Simulation summary

- one N2 molecule on free-standing graphene with a divacancy: r²SCAN+rVV10 (remark: r2SCAN+rVV10 missed its lab check on the few such cases measured; bonds of the sheet break open; one such state, which may not be the lowest) energy relative to the free gas when chemisorbed -5.15 eV